Simulation summary

gaseous RuF2(OH)⁺, triplet, cation of: difluoro(hydroxo)ruthenium by ωB97M-V//ωB97X-D3(BJ) → electronic energy of the quintet relative to the triplet 0.21 eV
(111) surface of iridium with 25% of its fcc hollows occupied by oxygen in a 2×2 superstructure, surface Ir atom (bonded to 9 Ir, and to F of the adsorbate; 1.2 Å below the adsorbate-free surface's top heavy atom; one of 2 alike) beside intact adsorbed WF6, adsorbed at an areal density of 0.98/nm² by r2SCAN ΔSCF on r2SCAN+rVV10 geometries (remark: its lab check passed, but had no case like this; partly dissociated, with a bond stretched by over 18%; a bond of the surface opens) → core-level Ir 4f7/2 binding energy (from the Fermi level, calibrated to one measured line) 60.63 eV, core-level Ir 4f7/2 binding-energy shift (relative to the substrate's own line) -0.18 eV, initial-state part of the Ir 4f7/2 shift (relative to the substrate's own line) -0.20 eV, final-state (screening) part of the Ir 4f7/2 shift (relative to the substrate's own line) 0.02 eV
amorphous InGaZnO_x (In/Ga/Zn molar ratio 2/1/2), O atom (neighbours Zn at 1.98 Å (which has 4 O), In at 2.04 Å (4 O), In at 2.16 Å (5 O), Zn at 2.17 Å (5 O)), quenched structure 1 without defects, reorganized into a lower-energy form, spectrum broadened by 1 eV, energy scale aligned using the measured ZnO peak by r2SCAN with half a core hole (remark: not checked against measurements; a learned potential made the glass) → peak cross-section of the O K-edge absorption (1st of 2 peaks) 0.87 Mb, peak cross-section of the O K-edge absorption (2nd of 2 peaks) 1.13 Mb
gas-phase dissociative ionization e⁻ + BCl2(OtBu) → BCl2⁺ + OtBu + 2 e⁻ by r2SCAN-D4//ωB97X-D3(BJ) (remark: not checked against measurements) → thermochemical threshold energy at 0 K 12.94 eV
gas-phase negative ion formation via e⁻ + GeHCl₂ → GeCl₂ + H⁻ by ωB97M-V//ωB97X-D3(BJ) (remark: not checked against measurements) → thermochemical threshold energy at 0 K 0.47 eV
La-doped wurtzite Al₀.₆₇Sc₀.₃₃N with La on 2.08% of cation sites, cell and ions relaxed to zero stress, single Al₃₁Sc₁₆LaN₄₈ SQS cell by r2SCAN+rVV10 → effective coordination number of Al 4.0, mean bond length of Al 1.912 Å, effective coordination number of Sc 4.0, mean bond length of Sc 2.079 Å, effective coordination number of La 3.8, mean bond length of La 2.311 Å
second transition state in the aqueous cleavage of the Si-N bond of Si(NH2)2-NH in the ring Si(NH2)2NH(SiH2NH)2 (a cluster model of silicon nitride) by H3PO4, 3 further explicit waters, etchant at 1 mol/L, associative path; at this point: H transfer by ωB97M-V/SMD//B3LYP-D4 → Si-N Wiberg bond order (bond to the leaving group) 0.63, intrinsic atomic orbital charge on the central Si 1.71 e, intrinsic atomic orbital charge on the leaving N -1.10 e
elementary step *SiBr₂Cl₂ → *SiBr₂Cl + *Cl on the Si/Ti-terminated (131) facet of TiSi₂ (C54 structure, a < b < c) by optB88-vdW//rev-vdW-DF2 (remark: the same calculation in rev-vdW-DF2 missed its lab check; it probably has a faster way to split) → activation barrier from the adsorbed reactant 0.01 eV, energy of the transition state relative to the gas-phase reactant -0.96 eV
clean TiN(100) surface, reaction RuCp2 → C10H9Ru* + H* (by C-H scission, with the H going to the surface's N; RuCp2 = bis(cyclopentadienyl)ruthenium) at a full inhibitor layer of butylphosphonic acid (bound by BuPO3H2 → PC4H10O3* + ½ H2; 5.6 per nm²), cell footprint 1.78 nm², gas pressure set to 10 Pa by transition-state theory on rev-vdW-DF2//r2SCAN+rVV10 (remark: not checked against measurements; a surface atom is drawn up, over an unknown barrier; from a constrained structure, not a true saddle; its electronic state is in doubt; with estimated vibrations) → log10 of the rate constant of the reaction from the adsorbed state in s⁻¹ (250 °C) -127.8
antiparallel stack of one upper SnS₂ layer and one lower GaS layer with the AbbA AcB stacking pattern, stacking listed bottom to top, anions in uppercase, layers strained to a common in-plane lattice constant by r2SCAN+rVV10 (remark: not checked against measurements) → energy relative to AbbA BaC stacking 67.22 meV per unit cell, interlayer spacing between the facing atomic planes 3.789 Å, electrostatic potential step (vacuum above minus below) -12.1 mV
bixbyite indium sesquioxide in #206, Be_In defect, In site with C2 symmetry, -1 charge state, Be off-center, free-carrier scattering neglected, defect concentration 1×10²⁰ cm⁻³ by r2SCAN + T-matrix and Boltzmann transport (remark: this method missed its lab check on dopants that give free carriers; the defect's scattering is probably a little low) → mean phonon-defect scattering rate (0.5 THz) 0.053 ns⁻¹, mean phonon-defect scattering rate (1 THz) 0.80 ns⁻¹, mean phonon-defect scattering rate (1.5 THz) 4.1 ns⁻¹, mean phonon-defect scattering rate (2 THz) 14 ns⁻¹, mean phonon-defect scattering rate (3 THz) 64 ns⁻¹, mean phonon-defect scattering rate (4 THz) 96 ns⁻¹
gas-phase reaction Zr(iPr)(NMe2)3 → ZrH(NMe2)3 + propene by ωB97M(2)//PBE0-D3(BJ) (remark: not checked against measurements) → reaction enthalpy at 298 K 97.2 kJ/mol
AlI adsorbate on Mo(110) by detailed balance with unit sticking on optB88-vdW//rev-vdW-DF2 (remark: the same calculation in rev-vdW-DF2 missed its lab check on binding energies) → log10 of the desorption rate constant in s⁻¹ (200 °C) -16.0, log10 of the desorption rate constant in s⁻¹ (300 °C) -10.4, log10 of the desorption rate constant in s⁻¹ (400 °C) -6.5
SBr(g) + e⁻ → S(g) + Br⁻(g) by PBE0-D3(BJ)//ωB97X-D3(BJ) (remark: not checked against measurements) → thermochemical threshold energy at 0 K -0.62 eV
Si + Ca system (two neutral atoms in free space), lowest-lying state found, classical elastic scattering, repulsive part of the interaction, vs. relative kinetic energy by scalar-relativistic LDA (remark: not checked against measurements) → momentum-transfer cross section (at 100 eV) 3.29 Å², momentum-transfer cross section (at 300 eV) 1.83 Å², momentum-transfer cross section (at 1000 eV) 0.786 Å², momentum-transfer cross section (at 3000 eV) 0.342 Å²
gas-phase ion-pair dissociation e⁻ + SiCl(NH₃) → Si(NH₃)⁺ + Cl⁻ + e⁻ by CCSD(T)//ωB97X-D3(BJ) (remark: not checked against measurements) → thermochemical threshold energy at 0 K 7.14 eV